DFT results

- cesium strontium bromide (CsSrBr3) in Pnma, #62: DFT (r2SCAN) mean atomic volume 39.3 Å³ per atom
- AlTi2C MAX phase, pressurized to 9 GPa: DFT (PBE) frequency of the lowest Γ-point optical mode (negative values denote imaginary frequencies) 104.7 cm-1